Simulation summary

ZnScGaO4 in R3m, (0001) surface | r2SCAN | surface energy: 1.64 J/m²